First-principles data

Formula  Space group  System  Theory  Remark  Result
Sn adatom on a freestanding SnO monolayer  -  -  hybrid DFT (HSE06)  the defect holds the carrier little better than the perfect sheet does; a charge is only barely stable; such values missed their lab check  (-/2-) level relative to the valence band maximum 3.64 eV; (-/2-) level's depth below the conduction band minimum 0.35 eV; (-1/-2) charge transition level relative to the vacuum level -2.46 eV
Ga1 In1 O4 Zn1  P2/m, monoclinic  complex formed by nitrogen substituting for oxygen and nitrogen substituting for oxygen, with its cations ordered, in its lowest form at each charge  DFT (r2SCAN)  the pair may not be bound; not checked against measurements  (-/2-) level relative to the valence band maximum 1.48 eV; pressure coefficient of ε(-1/-2) − E$_V$ -6 meV/GPa; pressure coefficient of E$_C$ − ε(-1/-2) 26 meV/GPa